| compound | symmetry | system | functional | result |
|---|---|---|---|---|
| NaTbSe$_{2}$ | R$\bar{3}$m | ε$_{biax}$ = -3% in the (11$\bar{2}$0) plane | HSE06 | magnetic moment 1.50 μB per atom |
| Ba$_{2}$Zn$_{7}$Ga | P$\bar{4}$m2 | - | PET-OMat-S (machine-learned potential) | lowest zone-center optical phonon frequency (negative if imaginary) 39.45 1/cm |
| C4H5N3Se | P-1 | - | HLE17 | theoretical min. direct gap 3.864 eV |
| 2H-YCuO2 | P63/mmc | -1.5% biaxial strain in the (0001) plane | vdW-DF-cx | electron effective mass m* 0.71 mₑ |